{"formula": "NaBiTiSnO6", "sg": "R3, rhombohedral", "case": "ε_[11-20] = -3%, uniaxial", "xc": "rVV10", "calculated bandgap energy [eV]": 2.34}
{"formula": "BaSrMgReO6", "sg": "F-43m, cubic", "case": "ε_[001] = +1.5%, uniaxial", "xc": "PBEsol", "density of states within about 0.2 eV of the Fermi energy [states/eV per atom]": 0.439, "spin polarisation of the electronic states near the Fermi level [%]": 50.55, "largest on-site spin moment [μB]": 0.503}
{"formula": "Ba2Sb", "sg": "I4/mmm, tetragonal", "xc": "PBEsol", "second-order elastic constant C33 [GPa]": 69.01, "second-order elastic constant C44 [GPa]": 12.38, "ν_VRH": 0.243, "vL (polycrystal) [km/s]": 2.946, "polycrystalline transverse sound velocity [km/s]": 1.718, "Debye temperature from elastic wave velocities [K]": 164.6}
{"formula": "rubidium germanium bromide", "sg": "Pm-3m, cubic", "case": "fixed RbSnBr3 cell", "xc": "PET-OMat-S (machine-learned potential)", "vL (polycrystal) [km/s]": 2.499, "polycrystalline transverse sound velocity [km/s]": 1.534, "Debye temperature from elastic wave velocities [K]": 146.7}
{"formula": "RuGe", "sg": "Pm-3m, cubic", "case": "ε_[001] = -1.2%, uniaxial", "xc": "PBEsol", "mass density [g/cc]": 10.76, "⟨dNN⟩ [Å]": 2.592, "smallest first-neighbour distance of germanium [Å]": 2.592, "distance from Ge to its farthest first-shell neighbor [Å]": 2.592, "mean strain normal to the load axis [%]": 0.295}
{"formula": "WMoO6", "sg": "P4cc, tetragonal", "case": "pressurized to 7.5 GPa", "xc": "HSE06@PBE", "calculated bandgap energy [eV]": 2.59}
{"formula": "Ga2Al3BN6", "sg": "P3m1, trigonal", "xc": "LDA", "volume [A^3/atom]": 9.8}
{"formula": "SrAl4", "sg": "I4/mmm, tetragonal", "case": "ε_[001] = +1.5%, uniaxial", "xc": "revPBE+D3(BJ)", "volume [A^3/atom]": 21.2}
{"formula": "zinc germanium arsenide", "sg": "P-4m2, tetragonal", "xc": "r2SCAN", "relative energy vs. the I-42d polymorph [meV atom⁻¹]": 28.59}
{"formula": "magnesium zirconate", "sg": "Cm, monoclinic", "case": "(001) plane strained biaxially by -1.2%", "xc": "PBE", "volume [A^3/atom]": 12.2}
{"formula": "Ga2PAs", "sg": "Cm, monoclinic", "xc": "GFN1-xTB (tight binding)", "volume [A^3/atom]": 23.2}
{"formula": "MoC2", "sg": "P6_222, hexagonal", "xc": "r2SCAN", "minimum optical phonon frequency ω_min at the Γ point (imaginary modes negative) [cm-1]": -487.1}
{"formula": "ZrSnO4", "sg": "C2, monoclinic", "xc": "LDA", "calculated Eg^dir [eV]": 2.624}
{"formula": "Ca4PdO6", "sg": "R-3c, rhombohedral", "case": "(0001) plane strained biaxially by -1.2%", "xc": "r2SCAN", "mh* (harmonic average over directions) [m_e]": 1.910, "E_strain [meV atom⁻¹]": 2.852, "average in-plane stress (tensile positive) [GPa]": -2.745}
{"formula": "SnSi2Ge3", "sg": "Imm2, orthorhombic", "xc": "TASK", "calculated Eg^dir [eV]": 1.208}
{"formula": "CdZnS2", "sg": "Cm, monoclinic", "case": "+5.4% shear, axes [100] and [010]", "xc": "PBE", "mh* (harmonic average over directions) [m_e]": 0.403}
{"formula": "titanium tetrachloride", "sg": "P2/c, monoclinic", "xc": "PBE+D3(BJ)", "remark": "without LO-TO splitting", "maximum zone-center phonon frequency (no LO-TO splitting) [cm-1]": 442}
{"formula": "Li6F5Br", "sg": "P2/m, monoclinic", "case": "pressurized to 4 GPa", "xc": "PBE", "distance from Li to its farthest first-shell neighbor [Å]": 2.257, "volumetric change [%]": -8.744}
{"formula": "BaCo2SbAsO8", "sg": "R3, rhombohedral", "xc": "r2SCAN", "volume [A^3/atom]": 13.7}
{"formula": "NbRu3O8", "sg": "R-3, rhombohedral", "xc": "PBE", "formation energy from the elements [eV/atom]": -1.34}
{"formula": "HfTiO4", "sg": "Pmn21", "case": "+3% uniaxial strain along [010]", "xc": "CHGNet 0.3.0 (machine-learned potential)", "E_strain [meV atom⁻¹]": 1.570, "σ (uniaxial, tension positive) [GPa]": 0.892}
{"formula": "ScVGe4", "sg": "F222, orthorhombic", "case": "+1% biaxial strain parallel to (010), zero out-of-plane strain", "xc": "PET-OMat-S (machine-learned potential)", "E_strain [meV atom⁻¹]": 2.590, "average in-plane stress (tensile positive) [GPa]": 2.471}
{"formula": "Mn2GaAl2Ge", "sg": "P4mm", "case": "+1.6% biaxial strain in the (001) plane", "xc": "MACE-MPA-0 (machine-learned potential)", "E_strain [meV atom⁻¹]": 3.462, "average in-plane stress (tensile positive) [GPa]": 2.229}
{"formula": "PtNiSi", "sg": "F-43m, cubic", "case": "pressurized to 5 GPa", "xc": "MACE-MPA-0 (machine-learned potential)", "minimum optical phonon frequency ω_min at the Γ point (imaginary modes negative) [cm-1]": 155.1}